Computed values

HSE06 gives P incorporated on the Ge sublattice neighboring a missing Si atom in zinc-blende Si0.5Ge0.5 (F-43m) (an ordered alloy, charge -1, spin 1, about C3v symmetry, nucleus: Ge with 4 Si at 2.40 to 2.41 Å, 4.09 Å from the atom with the most spin, mean of 3 alike) (remark: the ground state is unsure; the isotropic part lacks core polarization) an isotropic component of the germanium-73 hyperfine tensor of -4.09 MHz and a ⁷³Ge axial hyperfine parameter b (defined by A∥ = a + 2b) of -0.75 MHz.